First-principles data

With r2SCAN, we obtain for Nb2Co in I4/mcm a density of states within about 0.2 eV of the Fermi energy of 0.862 states/eV per atom, an orientationally averaged unscreened plasma frequency of 3.668 eV, a ħω_p,ab of 3.655 eV, a free-carrier plasma energy in the c direction of 3.694 eV, a direction-averaged ρλ of 12.76 10⁻¹⁶ Ω m² and a basal-plane ρλ of 13.41 10⁻¹⁶ Ω m². Calculations on ZnHfO3 in R-3 with r2SCAN yield a mass density of 8.406 g/cm^3, a mean NN distance of 2.032 Å, a lattice constant a of 5.334 Å, a c-axis lattice parameter of 14.04 Å and a mean separation ⟨d⟩ between hafnium and its 6 closest neighbors of 2.094 Å.